Computed values

[r2SCAN] Ni at the Σ3 symmetric tilt boundary with (112) boundary plane and [11̄0] tilt axis in fcc Al, Al-site substitution at the site of greatest compression, GB area per solute 0.78 nm² (remark: this method missed its lab check; may depend on the cell's size): ΔE_seg (bulk Al substitutional reference, negative = exothermic segregation) = -0.41 eV